First-principles data

Compound; Symmetry; Case; Theory; Remark; Result
(001) monoclinic Ni3In2Sb2 surface; C2/m; 9.9 Å film; LDA; -; DOS within ~0.2 eV of EF 0.456 states/eV per atom
orthorhombic HfTiGe2Si2; F222; neutral vacancy on the Si sublattice, 36-atom cell; r²SCAN; -; "average outward movement of the atoms coordinating the defect site -0.010 Å; largest displacement of a host atom 0.087 Å"
Cs3Y3N2; P-62m; -; LDA; -; DOS within ~0.4 eV of EF 0.923 states/eV per atom
Ba3NiTa2O9; P-3m1; neutral Ta interstitial, 30-atom cell; WC; doubtful: the moment doesn't fit the electron count, so bands are partly filled on this k-mesh; "M_tot per cell 1.84 Bohr magnetons; maximum spin magnetic moment on a single atom 1.355 Bohr magnetons"
(010) monoclinic CuIn2 surface; C2/m; 8.6 Å film; optB86b-vdW; -; workfunction 4.19 eV
tetragonal BaSrZr2O6; I-42m; -; r²SCAN; -; ΔEf -3.58 eV atom⁻¹
InTe; -; sheet; SevenNet-0 (machine-learned potential); -; average in-plane Young's modulus of the sheet 27.78 N/m
W3MoS5Se3; Cm; Bi substituting for Se (site 1 of 3), 1 in 6; HSEsol; -; "calculated largest eigenvalue gap in the neighborhood of the Fermi level 1.010 eV; calculated energy gap between occupied and unoccupied states 0.000 eV"
(100) tetragonal YSc2InN4 surface; I-4m2; 4.6 Å film; GGA-PBEsol; -; ionization energy 3.60 eV
monoclinic PdPt3Ge4; Pm; -; GGA-PBEsol; -; ΔEf -0.52 eV atom⁻¹
(010) C54 TiGe2 surface; Fddd; 4.3 Å film; GGA-PBEsol; -; workfunction 4.67 eV
rhombohedral GeTiO3; R-3; -; WC; doubtful: it includes the strain energy of another functional's geometry; ΔEf -2.33 eV atom⁻¹